Computed values

Crystal, Case, Method, Remark, Result
V_As–Cl complex near the Al2O3/cation-terminated In0.5Ga0.5As(001) interface, "2.0 Å deep in In0.5Ga0.5As, from interface 1 at its cation-terminated top (001) face bordering Al2O3", hybrid DFT (HSE06), one site in one model; includes a wider rearrangement of the stack; not checked against measurements, "passivation reaction energy (negative if exothermic) exchanging atoms with Cl2 molecules (Fermi level at mid-gap of In0.5Ga0.5As) -2.00 eV; passivation reaction energy (negative if exothermic) from HCl, releasing 1/2 H2 (Fermi level at mid-gap of In0.5Ga0.5As) -1.02 eV"
a Si dangling bond (backed by three C) with added Cl near the interface of nitrided SiO2 on the polar faces of 4H-SiC, "0.7 Å into the 4H-SiC from interface 1, the Si face, (0001), of 4H-SiC against nitrided SiO2", DFT (r2SCAN), "one site in one model; the site was built around H, so may be tight; a lower structure may be missing; not checked against measurements", "passivation reaction energy (negative if exothermic) exchanging atoms with Cl2 molecules (Fermi level at mid-gap of 4H-SiC) -3.04 eV; passivation reaction energy (negative if exothermic) from HCl, releasing 1/2 H2 (Fermi level at mid-gap of 4H-SiC) -2.07 eV"
Si dangling bond (backed by three O) with added Cl near the interface of SiO2 on Si0.75Ge0.25(001) strained to Si, 3.6 Å from interface 2 on the amorphous SiO2 side, hybrid DFT (HSE06), "one site in one model; the site was built around H, so may be tight; a lower structure may be missing; not checked against measurements", "passivation reaction energy (negative if exothermic) exchanging atoms with Cl2 molecules (Fermi level at mid-gap of Si0.75Ge0.25) -3.61 eV; passivation reaction energy (negative if exothermic) from HCl, releasing 1/2 H2 (Fermi level at mid-gap of Si0.75Ge0.25) -2.64 eV"